First-principles data

r2SCAN run on Ca5Al6O14 in Cmc21, (021) surface (remark: perhaps lowered by a distortion) finished: γ_surf = 1.36 J/m^2
r2SCAN run on HoOsIr2B in P4/mmm (remark: 4f levels left out) finished: calculated energy band gap = 0.00 eV
HSE06 with spin-orbit coupling run on Ba₃Pb₂Sr₂Te₄ in R3̄m finished: calculated energy band gap = 0.26 eV
HSE06 run on Ag₄N₂O₇ in P4̄n2 finished: calculated smallest valence-to-conduction band separation at the same k-point = 2.09 eV, calculated density = 4.22 g/cc, energy relative to competing phases = 54 meV per atom
r2SCAN+rVV10 run on GeIn₂S in I4̄2d, (1 0 2) surface finished: γ_surf = 0.67 J/m^2
r2SCAN run on Au2Al3Si5 in I-42m finished: E_form = 0.12 eV atom⁻¹
r2SCAN+U run on Ba₅Mn₃O₁₅Ru₂ in R3̄m finished: calculated density = 6.39 g/cc
r2SCAN+rVV10 run on Ba₂Mg₃O₅ in Cmc2₁ finished: cell volume per atom = 14.3 Å³/atom